Calculated properties

formula  case  theory  remark  result
monoclinic hafnium dioxide  Cu<sub>i</sub>–Si<sub>Hf</sub> complex, charge +1, atom: Si with 5 O at 1.67 to 1.89 Å and 1 Cu at 2.34 Å, part of the defect  PBEsol ΔSCF on r²SCAN geometries  such values missed their lab check; the frozen core may make Si's shifts 10 to 20% too large  core-level Si 2p binding-energy shift (relative to Si on Hf's site at charge 0) 0.19 eV
zinc-blende gallium monoarsenide  H<sub>i</sub>–O<sub>As</sub> complex, net spin 0 μB at charge +2 and 1 μB at charge +1  DFT (r2SCAN)  one charge is never the lowest (negative U)  mass-weighted displacement ΔQ between the charge states (+2/+1) 4.48 amu^½ Å; largest displacement of an atom between the charge states (+2/+1) 0.81 Å
rearranged form of amorphous SiO2 with F  one impact of a neutral 35 eV Ar atom, incident along the normal, aimed at a point 0.1 Å from the highest atom, which is F, on a line that passes 0.10 Å from F 0.8 Å above the top and 1.02 Å from Si 0.4 Å below the top, slab at 0 K  r²SCAN molecular dynamics  not checked against measurements; the slab is thin for this impact; one trajectory, not a mean; a learned potential made the glass  exit angle of the reflected Ar (from the normal) 24 degrees; scattering angle of the reflected Ar (from its incident direction) 156 degrees
SiBrI<sub>2</sub>(ads) → SiI<sub>2</sub>(ads) + Br(ads) on clean Si-terminated ZrSi<sub>2</sub>(021), axes c < a < b  -  rev-vdW-DF2  not checked against measurements  reaction energy (each species adsorbed separately) -0.85 eV
RuF₅ on Al-precovered (14.9 nm⁻²), Al-terminated RuAl(100)  slab area 1.07 × 10⁻¹⁴ cm² per cell  rev-vdW-DF2  the surface itself rearranges; it may split as it lands; the layer is metastable  net Bader charge on the adsorbate -3.52 e; work function change on adsorption 1.39 eV; highest harmonic wavenumber of the adsorbate 567 cm-1
amorphous In-Ga oxide (In:Ga = 1:2)  O atom (bonded to 3 Ga; 2.77 Å from the defect) at an O vacancy (charge 0; the missing O was bonded to 3 Ga; nearest metals Ga at 1.4 Å, Ga at 1.6 Å, Ga at 2.3 Å, In at 3.2 Å and In at 3.7 Å)  LAK on r²SCAN geometries  such values missed their lab check; a learned potential made the glass; includes a lasting rearrangement of the glass  quadrupole coupling C_Q of ¹⁷O 5.99 MHz
bare ZnO(10-10) in the wurtzite structure  band of the antisymmetric Hf-O stretch of O bonded to Hf and three Zn (mixed with the Zn-O stretch of O bonded to Hf and three Zn; one mode per cell) at the reacting site after the step HfCl4 → HfCl3* + Cl*, 1.3 nm² cell  rev-vdW-DF2  the product may have lower forms  mean length of the stretching bonds 2.026 Å
isolated Mg adatom at a close-packed step edge of Ta(110)  -  transition-state theory on RPBE with PBEsol's prefactor  the same calculation in r2SCAN+rVV10 missed its lab check on barriers  rate per path of hopping along the step's foot (25 °C) 1.2e+10 s⁻¹; rate per path of hopping along the step's foot (100 °C) 3.4e+10 s⁻¹; rate per path of hopping along the step's foot (250 °C) 1.2e+11 s⁻¹
GaN:P (wurtzite, 8.33% of anion sites substituted)  stress-free, Ga48P4N44 cell  r²SCAN+rVV10  -  effective coordination number of Ga 3.8; mean bond length of Ga 1.965 Å; effective coordination number of N 4.0; mean bond length of N 1.957 Å; effective coordination number of P 4.0; mean bond length of P 2.247 Å
gaseous SiMe2Br2  name: dibromodimethylsilane  G0W0@ωB97X-D3(BJ)//ωB97X-D3(BJ)  -  binding energy of occupied level 7 (counted from the highest, with levels of like energy grouped) 14.7 eV; binding energy of occupied level 8 (counted from the highest, with levels of like energy grouped) 15.2 eV; binding energy of occupied level 9 (counted from the highest, with levels of like energy grouped) 16.6 eV
Ga_Si substitutional defect near the Si<sub>3</sub>N<sub>4</sub>/Al<sub>0.25</sub>Ga<sub>0.75</sub>N interface, polar-face model  0.8 Å into the amorphous Si3N4 from interface 2, the N face, (000-1), of Al0.25Ga0.75N against Si3N4, at a site bonded to 4 N  HISS  one site in one model; the same calculation in HSE06 missed its lab check  transition level above valence band of Al0.25Ga0.75N (0/-1) 1.44 eV
4-cation-layer (10-10) free-standing slab of La<sub>2</sub>O<sub>3</sub> in the hexagonal P-3m1 phase  indexed on a 3.9 × 3.9 × 6.1 Å cell, 2×1 cell, with 2 HF taken up on each face per 48 Å² cell  one-shot HSE06 on r²SCAN+rVV10 orbitals and geometries  not checked against measurements; sensitive to the arrangement of H; the k-mesh can miss a band edge  ionisation energy (mean of both faces) 6.70 eV; electron affinity (mean of both faces) 1.27 eV; theoretical band gap (counting any surface states) 5.42 eV